aqueous-phase displacement of H$_{2}$O from the [CrF(H$_{2}$O)$_{5}$]²⁺ ion by F⁻ to form [CrF$_{2}$(H$_{2}$O)$_{4}$]⁺ by PBE0-D3(BJ)/SMD//B3LYP-D4 with 12 explicit outer waters (remark: the same calculation in ωB97M-V/SMD missed its lab check; the method's mean absolute error on like measurements is 2.2 log units) => common logarithm of the equilibrium binding constant at 25 °C 3.0
aqueous-phase ligand exchange [Fe(CH$_{3}$N$_{5}$)(OH)(H$_{2}$O)$_{4}$]²⁺ + CH$_{2}$N$_{5}$⁻ → [Fe(CH$_{3}$N$_{5}$)$_{2}$(OH)$_{2}$(H$_{2}$O)$_{2}$]⁺ + H$_{2}$O, ligand, in any protonation state: 5-aminotetrazolate by ωB97M-V/SMD//B3LYP-D4 with 12 explicit outer waters (remark: this method missed its lab check; the method's mean absolute error on like measurements is 1.8 log units) => common logarithm of the equilibrium binding constant at 25 °C 2.6, standard molar Gibbs energy of reaction at 25 °C -14.6 kJ/mol
aqueous-phase ligand exchange [Cu(H$_{2}$O)$_{6}$]²⁺ + H$_{2}$PO$_{4}$⁻ → [Cu(H$_{2}$PO$_{4}$)(H$_{2}$O)$_{5}$]⁺ + H$_{2}$O, ligand, in any protonation state: phosphate by ωB97M-V/C-PCM//B3LYP-D4 with no outer waters (remark: the same calculation in ωB97M-V/SMD missed its lab check) => common logarithm of the equilibrium binding constant at 25 °C 10.5
aqueous-phase ligand exchange [Co(H$_{2}$O)$_{6}$]²⁺ + CHN$_{4}$⁻ → [Co(CHN$_{4}$)(H$_{2}$O)$_{5}$]⁺ + H$_{2}$O, ligand, in any protonation state: tetrazolate by PBE0-D3(BJ)/SMD//B3LYP-D4 with no outer waters (remark: the same calculation in ωB97M-V/SMD missed its lab check; the method's mean absolute error on like measurements is 8.8 log units) => common logarithm of the equilibrium binding constant at 25 °C 6.6
solution equilibrium [In(H$_{2}$O)$_{6}$]^3+ + C$_{2}$H$_{4}$NO$_{2}$^- <=> [In(C$_{2}$H$_{4}$NO$_{2}$)(H$_{2}$O)$_{4}$]^2+ + 2 H$_{2}$O with water as the solvent, ligand, in any protonation state: acetohydroxamate by r²SCAN-D4/SMD//B3LYP-D4 with no outer waters (remark: the same calculation in ωB97M-V/SMD missed its lab check; the method's mean absolute error on like measurements is 8.8 log units) => common logarithm of the equilibrium binding constant at 25 °C 23.2
the aqueous equilibrium [Zn(H2O)6]²⁺ + C7H5O2⁻ ⇌ [Zn(C7H5O2)(H2O)5]⁺ + H2O, ligand, in any protonation state: benzoate by PBE0-D3(BJ)/SMD//B3LYP-D4 with 12 explicit outer waters (remark: the same calculation in ωB97M-V/SMD missed its lab check; the method's mean absolute error on like measurements is 2.2 log units) => common logarithm of the equilibrium binding constant at 25 °C 4.5
the aqueous equilibrium [Zn(H2O)6]²⁺ + C2H3N4⁻ ⇌ [Zn(C2H3N4)(H2O)5]⁺ + H2O, ligand, in any protonation state: 3-amino-1,2,4-triazole by ωB97M-V/SMD//B3LYP-D4 with no outer waters (remark: this method missed its lab check; the method's mean absolute error on like measurements is 8.1 log units) => common logarithm of the equilibrium binding constant at 25 °C 8.7, standard molar Gibbs energy of reaction at 25 °C -49.4 kJ/mol
the aqueous equilibrium [HfF2(H2O)6]²⁺ + F⁻ ⇌ [HfF3(H2O)5]⁺ + H2O by ωB97M-V/C-PCM//B3LYP-D4 with no outer waters (remark: the same calculation in ωB97M-V/SMD missed its lab check; a structure keeps a stray imaginary mode) => common logarithm of the equilibrium binding constant at 25 °C 28.7
the aqueous equilibrium [La(H2O)9]³⁺ + C5H7O2⁻ ⇌ [La(C5H7O2)(H2O)7]²⁺ + 2 H2O, ligand, in any protonation state: acetylacetonate by r²SCAN-D4/SMD//B3LYP-D4 with 12 explicit outer waters (remark: the same calculation in ωB97M-V/SMD missed its lab check; the method's mean absolute error on like measurements is 1.9 log units) => common logarithm of the equilibrium binding constant at 25 °C 8.5
reaction of [Al(H$_{2}$O)$_{6}$]³⁺ with C$_{3}$H$_{6}$NO$_{2}$⁻ in water to give [Al(C$_{3}$H$_{7}$NO$_{2}$)(OH)(H$_{2}$O)$_{4}$]²⁺ and H$_{2}$O, ligand, in any protonation state: β-alaninate by ωB97M-V/C-PCM//B3LYP-D4 with no outer waters (remark: the same calculation in ωB97M-V/SMD missed its lab check) => common logarithm of the equilibrium binding constant at 25 °C 33.1
ligand exchange reaction [Ru(NH$_{3}$)$_{4}$(H$_{2}$O)$_{2}$]²⁺ + NH$_{3}$ → [Ru(NH$_{3}$)$_{5}$(H$_{2}$O)]²⁺ + H$_{2}$O in water by ωB97M-V/SMD//B3LYP-D4 with 12 explicit outer waters (remark: this method missed its lab check; the method's mean absolute error on like measurements is 1.8 log units) => common logarithm of the equilibrium binding constant at 25 °C 5.6, standard molar Gibbs energy of reaction at 25 °C -32.2 kJ/mol
the aqueous equilibrium [Al(H2O)6]³⁺ + C4H5NO4²⁻ ⇌ [Al(C4H5NO4)(H2O)3]⁺ + 3 H2O, ligand, in any protonation state: L-aspartate by ωB97M-V/SMD//B3LYP-D4 with 12 explicit outer waters (remark: this method missed its lab check; the method's mean absolute error on like measurements is 1.8 log units) => common logarithm of the equilibrium binding constant at 25 °C 12.2, standard molar Gibbs energy of reaction at 25 °C -69.4 kJ/mol